Compound & Space group & System & Functional & Remark & Surface energy γ [J/m2] \\
\hline
BiPtS & #198 & (0 0 1)-oriented surface, thickness t = 12.6 Å & r2SCAN & - & 0.41 \\
Ru$_3$V & #194 & (10$\bar{1}$0)-oriented surface, thickness t = 14.0 Å & HSE06 & doubtful: it includes the strain energy of another functional's geometry & 2.51 \\
BiSnCu$_2$ & #164 & (10$\bar{1}$0)-oriented surface, thickness t = 3.7 Å & SOGGA & doubtful: it includes the strain energy of another functional's geometry & 0.66 \\
Ga$_4$V$_2$Hf & #139 & (1 0 1)-oriented surface, thickness t = 4.0 Å & HSEsol & doubtful: it includes the strain energy of another functional's geometry & 1.77 \\